Computed values

Ni2Pd3 (C2/m) by r2SCAN => modulus of elasticity in shear 64 GPa, tensile modulus 170 GPa
LaGaAs2 (Cmc21) by r2SCAN => modulus of elasticity in shear 27 GPa, tensile modulus 69 GPa
LiHf4S7 (R3m) by r²SCAN+rVV10 => modulus of elasticity in shear 31 GPa, tensile modulus 76 GPa
Pb3Mg2GeV2O12 (I41/acd) by r²SCAN+U => modulus of elasticity in shear 52 GPa, tensile modulus 134 GPa
RbKZn3Te4 (Ima2) by r²SCAN+rVV10 => modulus of elasticity in shear 11 GPa, tensile modulus 28 GPa
NdMn2Ge2 (I4/mmm) by r2SCAN => modulus of elasticity in shear 56 GPa, tensile modulus 136 GPa
Na2NiHfO4 (P2/c) by r²SCAN+U => modulus of elasticity in shear 71 GPa, tensile modulus 177 GPa
AgNbMo2Te6 (P63/mcm) by r²SCAN+rVV10 => modulus of elasticity in shear 22 GPa, tensile modulus 57 GPa
YAgSnSe3 (P3m1) by r²SCAN+rVV10 => modulus of elasticity in shear 17 GPa, tensile modulus 46 GPa
ThGe (Cmcm) by r2SCAN => modulus of elasticity in shear 33 GPa, tensile modulus 88 GPa
ordered Hf0.5Ti0.5O2 (P212121) by r2SCAN => modulus of elasticity in shear 79 GPa, tensile modulus 209 GPa
Th2Ta2ON4S2 (I4/mmm) by r2SCAN => modulus of elasticity in shear 68 GPa, tensile modulus 179 GPa